| Formula | Space group | Case | expt. | Method | Remark | Surface energy [J m-2] |
|---|---|---|---|---|---|---|
| CrTaN<sub>2</sub>(10-10) surface | P6<sub>3</sub>/mmc, no. 194 | - | - | PBEsol | - | 2.58 |
| SiO2 | Cc | (112) surface | SiO2 (phase not stated): mean surface energy = 0.3 J/m² | r²SCAN | may be polar | 1.81 |
| monoclinic Co4Al13 | C2/m | (11-2) surface, no spin | - | r²SCAN | - | 1.52 |
| BaZn<sub>2</sub>N<sub>2</sub>(102) surface | I4<sub>1</sub>/amd, no. 141 | - | - | r²SCAN | may be polar | 0.91 |
| Hg<sub>2</sub>GeTe<sub>4</sub>(100) surface | I-4, no. 82 | - | - | r2SCAN+rVV10 | - | 0.39 |
| BiInSe<sub>2</sub>(0001) surface | R-3m, no. 166 | - | - | r²SCAN | - | 0.17 |
| (NO)F·3HF | Cc | (010) surface | - | r2SCAN+rVV10 | - | 0.24 |
| GeSi<sub>3</sub>C<sub>4</sub>(110) surface | P-4m2, no. 115 | - | - | r²SCAN | - | 3.06 |
| Fe<sub>3</sub>Co<sub>2</sub>Ir<sub>3</sub>(31-42) surface | R-3m, no. 166 | - | - | r²SCAN | - | 2.58 |
| Ge2SeS | R3m | (11-20) surface | - | r2SCAN+rVV10 | - | 0.43 |
| Ag<sub>2</sub>NOF<sub>7</sub>(012) surface | P1, no. 1 | - | - | r2SCAN+rVV10 | - | 0.21 |
| LiCa<sub>2</sub>Y<sub>2</sub>AsS<sub>4</sub>(001) surface | C2/m, no. 12 | - | - | r2SCAN+rVV10 | - | 0.74 |